At the PBE level, Ni6MoSi6 (P6/mmm) (+2.4% (0001) biaxial strain, out-of-plane dimension fixed) shows a strain energy of 17.05 meV atom⁻¹ and an average of the two in-plane principal stresses (tension taken as positive) of 9.019 GPa.

At the PBEsol level, wurtzite magnesium telluride (P6_3mc) shows a wavenumber of the lowest-lying optical phonon at the Brillouin zone centre (negative if imaginary) of 36.30 cm^-1, a mean electronic dielectric constant ε_∞ of 5.573, an orientationally averaged refractive index in the long-wavelength limit of 2.361 and a birefringence Δn (n_e − n_o) of 0.028.